Computed values

1. Si, native silicon interstitial complexed with substitutional germanium, charge -1, spin 1/2, about Cs symmetry, nucleus: Si with 3 Si at 2.29 to 2.47 Å and 1 Ge at 2.50 Å, part of the defect, 2.5 Å from the atom with the most spin: HSE06 (remark: probably depends on the cell's size; sensitive to the k-mesh; the isotropic part lacks core polarization) ²⁹Si A-tensor principal component of least magnitude 3.65 MHz, median-magnitude eigenvalue of A(²⁹Si) 4.39 MHz, ²⁹Si HF tensor principal value A_ii (largest in magnitude) -41.8 MHz